Calculated properties

Crystal, Case, Theory, Remark, Result
atomic Cl adsorbed on a free monolayer of h-BN, coverage 0.74 per nm², rev-vdW-DF2//r2SCAN+rVV10, not checked against measurements, "adsorption energy E_ads (negative = exothermic) -0.73 eV; adsorption energy per half Cl2 molecule consumed, free Cl2 as reference 0.69 eV"
atomic F adsorbed on bare α-Al2O3(1-102), coverage 0.82 per nm², r2SCAN+rVV10, "not checked against measurements; the gap nearly closes, so it's sensitive to the cell and method", "adsorption energy E_ads (negative = exothermic) -2.92 eV; adsorption energy per half F2 molecule consumed, free F2 as reference -2.06 eV"
Ru(dmbd)(CO)3 adsorbed on Ru(0001) precovered with 10.1 H per nm², "1.59 nm² cell, dmbd: 2,3-dimethylbutadiene", RPBE//rev-vdW-DF2, the same calculation in rev-vdW-DF2 missed its lab check on clean surfaces; the search may have missed a lower arrangement of the layer, E_ads (negative if bound) -0.27 eV
SiMe2(NMe2)2 adsorbed on bare Ti(0001), "coverage 0.84 per nm², intact", r2SCAN+rVV10, "this method missed its lab check; the slab's magnetism is unchecked; the slab's magnetism is probably much exaggerated; at best metastable, as a reacted form is lower in r2SCAN+rVV10", adsorption energy E_ads (negative = exothermic) -1.28 eV
"SiH4 adsorbed on TiN(111), with a full layer of NH in the places of the next N", "coverage 1.08 per nm², intact", rev-vdW-DF2, not checked against measurements; an idealized termination, adsorption energy E_ads (negative = exothermic) -0.20 eV
Si2Cl6/Si(100)-(2×1)-F (one F bonded to each dimer atom), "coverage 0.85 per nm², intact", r2SCAN+rVV10, not checked against measurements, adsorption energy E_ads (negative = exothermic) -0.52 eV
NH2 adsorbed on OH-terminated amorphous InGaZnO4 (6.9 OH nm⁻²), "coverage 0.86 per nm², intact", HSE06-D3//r2SCAN+rVV10, "not checked against measurements; one small patch, and a learned potential made the glass; the surface is metastable, as it has a lower form; a bond of the surface opens", adsorption energy E_ads (negative = exothermic) -0.89 eV
acetic acid adsorbed on β-Si3N4(0001) with 6.0 NH2 and 6.0 NH per nm², "coverage 0.67 per nm², intact", CCSD(T)-corrected RPA+rSE//r2SCAN+rVV10, not checked against measurements, adsorption energy E_ads (negative = exothermic) -0.63 eV